DFT results

| Compound | Symmetry | Case | Functional | Remark | Result |
|---|---|---|---|---|---|
| monoclinic (P21/c) HfO2 with Ti on 12.5% of the cation sites | - | clamped to the polar phase's (001) plane at +2% biaxial strain, in its own lowest orientation, one quasi-random Hf28Ti4O64 cell | r²SCAN+rVV10 | - | theoretical density 9.544 g/cm^3; effective infrared-active mode frequency 335 1/cm |
| rutile TiO2 with 1 Al for Ti and 1 Ta for Ti in 8 formula units | - | lowest arrangement found, stress-free, space group Cm, the ideal rutile cell's axes a ≤ b | LDA | not checked against measurements | unit-cell dimension a 4.551 Å; lattice constant b 4.551 Å; length of lattice vector c 2.929 Å; Vf.u. 30.33 Å^3; maximum lattice angle deviation from 90° 0.3 deg |
| amorphous In-Ga-Zn oxide (In:Ga:Zn = 2:1:3) | - | Zn atom (bonded to 4 O; 3.41 Å from the defect) at an O vacancy holding one H (charge -1; as H on metal; the missing O was bonded to 2 In and 1 Zn; nearest metals Zn at 1.8 Å, In at 2.1 Å, In at 2.3 Å, In at 3.3 Å and In at 3.4 Å) | r²SCAN | such values missed their lab check; a learned potential made the glass; metals trap two of the electrons, and in HSE06 such forms are almost never as stable as charge +1; includes a lasting rearrangement of the glass | ⁶⁷Zn C_Q 20.8 MHz; EFG asymmetry parameter η 0.70 |
| rock salt GaN with Mg on 8.33% of the cation sites and Hf on 8.33% of the cation sites | - | stress-free, one quasi-random Ga40Mg4Hf4N48 cell | r²SCAN | the same calculation in r2SCAN+rVV10 missed its lab check | ΔE relative to wurtzite 677.8 meV per formula unit |
| CdS | P63mc | vacancy on the S site at the (0001) I2 SF, charge 0 | r²SCAN | - | relaxation volume far from the fault -35.1 Å^3 |
| monoclinic HfO2 | P21/c | F on O's site next to F on O's site, in its lowest form at each charge | r²SCAN | the pair may not be bound; not checked against measurements | charge-state transition level (2+/0) referenced to the VBM 4.42 eV; rate of change with pressure of ET − EV for the (+2/0) level -9 meV/GPa; pressure coefficient of EC − ε(+2/0) 15 meV/GPa |
| N-adatom 2×2 surface of GaN(0001), covered with H | - | neutral Ca atom on Ga's site, 1.05 nm² cell | r²SCAN+rVV10 | includes a rearrangement of the surface; the polar slab has an unscreened field | mean length of the Ca atom's bonds to the host (in the top atomic layer (a covered site)) 2.24 Å |
| a-In-Zn-O (cation ratio In:Zn = 5:1) | - | In atom (bonded to 5 O; to 6 O without the defect; 3.85 Å from the defect) at interstitial H (charge -1; as a hydroxyl; nearest metals Zn at 2.5 Å, In at 2.6 Å, In at 2.8 Å, In at 2.9 Å and In at 2.9 Å) | HSE06 on r²SCAN geometries | such values missed their lab check, which had only other elements; a learned potential made the glass; it may ionize in a larger cell; metals trap two of the electrons, and in HSE06 such forms are almost never as stable as charge +1; includes a lasting rearrangement of the glass | ¹¹⁵In C_Q -139 MHz |
| Ru | P63/mmc | [0001] step on the (10-10) surface, unreconstructed, terrace ending in a close pair of planes, one layer high, from the vicinal (2-1-10) surface with terraces 4.0 Å wide, second lowest-energy edge termination in PBEsol, whose least coordinated atom is Ru with 5 neighbours | GGA-PBEsol | such dipoles came out smaller than the few measured ones | step-edge dipole p_step per unit cell along the step (positive if the work function drops) 0.343 D |
| bare Co(0001) | - | surface Co atom (bonded to 2 H and 9 Co; 0.1 Å above the adsorbate-free surface's top heavy atom) beside reacted Si2H6 (split into H4Si2 (on Co) and 2 × H (on Co)), coverage 1.19 per nm² | r²SCAN on r²SCAN+rVV10 geometries | other products may be lower | Q_Bader of Co (ground state) 0.16 e; q_Bader(Co) with the core hole (hole charge included) 0.01 e; ground-state spin moment localized on Co 1.82 Bohr magnetons; Co atomic spin moment (core-hole state) 0.40 Bohr magnetons |
| reaction AlH3(N(CH3)3)* → AlH2(N(CH3)3)* + H* on Al-terminated θ-CuAl2(001) precovered with 21.9 Cu per nm² | - | 1.46 nm² cell | harmonic transition-state theory on optB88-vdW//rev-vdW-DF2 | the same calculation in rev-vdW-DF2 missed its lab check on clean surfaces' barriers; the layer has a lower arrangement that the search missed; the barrier may be far too high, as the path may not begin at the reactant's lowest pose; the surface itself rearranges; counts from the reactant's rearranged layer; the top may be too high, as its layer is in a higher form than the reactant's; the layer is metastable; may be too fast, as any rise to the separated fragments isn't counted | log10 of the reactive sticking probability at 300 °C 0.0 |
| 4H-SiC | P63mc | Be on C's site, on the 2a site with 4 Si neighbours at a mean 1.89 Å | r²SCAN | the spin is unsure | Be local moment for q = 0 (PAW sphere) 0.41 Bohr magnetons; Be local moment for q = -1 (PAW sphere) 0.22 Bohr magnetons |
| dried a-SiO2 with strained, exposed Si atoms and 1.4 free OH groups per nm² | - | C atom (in C2H4O; bonded to 3 H and C) of reacted MeCHO (inserted into a surface Si-O bond), coverage 0.69 per nm² | HSE06 ΔSCF on r²SCAN+rVV10 geometries | its lab check passed, but had no case like this; one small patch, and a learned potential made the glass; the surface is metastable, as it has a lower form; other products may be lower | BE(C 1s) relative to E_vac of the surface prior to adsorption (single-line experimental calibration) 290.45 eV |
| O vacancy in W(110)/m-HfO2(010)/W(110) | - | 4.4 Å from the electrode's outer plane at interface 2, in the monoclinic HfO2, at a site bonded to 3 Hf, 9.4×10¹³ per cm² | HSE | one site in one model; only metastable here | number of electrons transferred from the defect to the electrode (Bader) 0.50; smallest Hf-Hf separation across the vacancy 3.59 Å |
| one V atom on free-standing single-layer h-BN with a tetravacancy (one N and its three neighbours) where O replaces each of the 6 rim atoms | - | - | RPBE on r²SCAN+rVV10 geometries | the same calculation in r2SCAN+rVV10 missed its lab check | −ΔE_ads at the most stable site, relative to the free atom 0.21 eV; ETS − E_free atom for penetration through the sheet 0.08 eV; energy of the lowest-energy site referenced to the adatom on the pristine sheet 0.07 eV; ΔETS for passing through the sheet (ref. adatom on pristine sheet) 0.36 eV |
| gaseous BHF | - | name: fluorohydridoboron | r²SCAN-D4//ωB97X-D3(BJ) | - | adiabatic ionization energy 8.16 eV |